Simulation summary

Within rev-vdW-DF2 with spin-orbit coupling, a 6-layer stack of WS2 in AbA BcB CaC BcB CaC AbA stacking (sites lettered from the bottom, anions in capitals) (remark: not checked against measurements) is found to have a contribution of layer 5 from the bottom to the conduction band minimum of 10 % and a contribution of layer 6 from the bottom to the conduction band minimum of 2 %.